compound  symmetry  case  method  remark  result
Cd5HgS2Se4  P3  Ag substituting for Cd (next to 1 S and 3 Se), 1 in 15  LDA  doubtful: the moment doesn't fit the electron count, so bands are partly filled on this k-mesh  theoretical gap between the highest occupied and lowest unoccupied levels 0.000 eV
W2Fe3Al2  #160  -  WC  -  theoretical gap between the highest occupied and lowest unoccupied levels 0.075 eV
ZrSeTe  -  neutral Te vacancy in a sheet, 36-atom cell  PBEsol  -  theoretical gap between the highest occupied and lowest unoccupied levels 0.000 eV
UNiO4  #74  neutral nickel antisite on the uranium site (Ni_U), 24-atom simulation cell  CAM-B3LYP  doubtful: the moment doesn't fit the electron count, so bands are partly filled on this k-mesh  theoretical gap between the highest occupied and lowest unoccupied levels 0.000 eV; total magnetic moment per cell 5 Bohr magnetons; largest on-site spin moment 1.508 Bohr magnetons
RbAgZnSe2  #12  lead replacing silver (Pb_Ag), site fraction 1/6  DD-r2SCANH  -  theoretical gap between the highest occupied and lowest unoccupied levels 1.669 eV; total magnetic moment per cell 1 Bohr magnetons; largest on-site spin moment 0.269 Bohr magnetons
In4Al3As6Sb  #8  -  optB88-vdW  -  theoretical gap between the highest occupied and lowest unoccupied levels 0.130 eV
LiH2OCl  #51  nitrogen replacing oxygen (N_O), site fraction 1/8  DD-RSH-CAM  -  theoretical gap between the highest occupied and lowest unoccupied levels 6.714 eV; total magnetic moment per cell 1 Bohr magnetons; largest on-site spin moment 0.314 Bohr magnetons
In3GaSb4  #25  neutral antimony self-interstitial (Sb_i), 32-atom simulation cell  PBEsol  -  theoretical gap between the highest occupied and lowest unoccupied levels 0.000 eV
Cs2MoOCl5  #107  -  LDA  -  theoretical gap between the highest occupied and lowest unoccupied levels 0.349 eV
Ca3CuRhO6  #15  neutral oxygen self-interstitial (O_i), 44-atom simulation cell  HSE06  -  theoretical gap between the highest occupied and lowest unoccupied levels 1.292 eV; total magnetic moment per cell 8 Bohr magnetons; largest on-site spin moment 0.732 Bohr magnetons
chalcopyrite CuInTe2  -  mercury replacing copper (Hg_Cu), site fraction 1/10  AM05  -  theoretical gap between the highest occupied and lowest unoccupied levels 0.000 eV
In7GaP5As3  #156  neutral phosphorus vacancy (V_P) (site 2 of 5), 48-atom simulation cell  HSE06  -  theoretical gap between the highest occupied and lowest unoccupied levels 0.000 eV; largest on-site spin moment 0.088 Bohr magnetons
chalcopyrite LiAlTe2  -  cobalt replacing aluminum (Co_Al), site fraction 1/10  HSE06  -  theoretical gap between the highest occupied and lowest unoccupied levels 1.192 eV; total magnetic moment per cell 4 Bohr magnetons; largest on-site spin moment 2.544 Bohr magnetons
ScIn2AlN4  #10  carbon replacing nitrogen (C_N) (next to 2 Al, 3 In and 1 Sc), site fraction 1/16  DD-r2SCANH  -  theoretical gap between the highest occupied and lowest unoccupied levels 0.000 eV
Cu2GaAlTe4  #82  tin replacing aluminum (Sn_Al), site fraction 1/4  LDA  -  theoretical gap between the highest occupied and lowest unoccupied levels 0.000 eV
3R β-CuCNS  -  nickel replacing copper (Ni_Cu), site fraction 1/8  DD-RSH-CAM  -  theoretical gap between the highest occupied and lowest unoccupied levels 0.000 eV; total magnetic moment per cell 1 Bohr magnetons; largest on-site spin moment 1.284 Bohr magnetons